{"formula": "RuO2", "sg": "P42/mnm", "case": "rutile-type structure, in shear on (110) along [001], other stresses relaxed", "xc": "PBEsol", "remark": "past the peak, where the crystal may have given way; past the first instability in r2SCAN", "true stress in shear at 28.4% strain [GPa]": 26.6}
{"formula": "Pd2Si", "sg": "P-62m", "case": "Fe2P-type structure, in shear on (0001) along [-12-10], other stresses relaxed", "xc": "PBEsol", "true stress in shear at 15.2% strain [GPa]": 11.4, "true stress in shear at 16.3% strain [GPa]": 11.4, "true stress in shear at 17.5% strain [GPa]": 10.9}
{"formula": "InAs", "sg": "F-43m", "case": "in shear on (110) along [1-10], other stresses relaxed", "xc": "RPBE", "true stress in shear at 1.4% strain [GPa]": 0.23, "true stress in shear at 3.5% strain [GPa]": 0.58, "true stress in shear at 7% strain [GPa]": 1.14, "true stress in shear at 10.5% strain [GPa]": 1.67, "true stress in shear at 14% strain [GPa]": 2.15, "true stress in shear at 17.5% strain [GPa]": 2.59}
{"formula": "InP", "sg": "P63mc", "case": "wurtzite structure, in shear on (0001) along [1-100], other stresses relaxed", "xc": "RPBE", "true stress in shear at 21% strain [GPa]": 4.45, "true stress in shear at 24.5% strain [GPa]": 4.85, "true stress in shear at 28% strain [GPa]": 5.12, "true stress in shear at 31.5% strain [GPa]": 5.27, "true stress in shear at 35% strain [GPa]": 5.22, "true stress in shear at 38.5% strain [GPa]": 4.39}
{"formula": "GaSb", "sg": "F-43m", "case": "in shear on (001) along [100], other stresses relaxed", "xc": "r²SCAN", "true stress in shear at 1.4% strain [GPa]": 0.61, "true stress in shear at 3.5% strain [GPa]": 1.52, "true stress in shear at 7% strain [GPa]": 3.00, "true stress in shear at 10.5% strain [GPa]": 4.37, "true stress in shear at 14% strain [GPa]": 5.66, "true stress in shear at 17.5% strain [GPa]": 6.66}
{"formula": "BN", "sg": "P63mc", "case": "wurtzite structure, in shear on (0001) along [1-100], other stresses relaxed", "xc": "RPBE", "true stress in shear at 21% strain [GPa]": 58.2, "true stress in shear at 24.5% strain [GPa]": 63.7}
{"formula": "BAs", "sg": "F-43m", "case": "in shear on (001) along [100], other stresses relaxed", "xc": "RPBE", "true stress in shear at 42% strain [GPa]": 30.7}